Computed values

[r2SCAN meta-GGA] Sc₂NiSi₃ [Fmmm, No. 69]: mean imaginary part of the interband dielectric function from 800 to 2500 nm = 21